Computed values

| Formula | Space group | Theory | Remark | ΔE$_{mix}$ vs. C2 Ag$_{2}$BiAsO$_{6}$ and C2 Li$_{2}$BiAsO$_{6}$ [meV/atom] |
|---|---|---|---|---|
| LiAgBiAsO$_{6}$ | R3 | SevenNet-0 (machine-learned potential) | doubtful: the cell and its end members may not have kept one structure | 11.66 |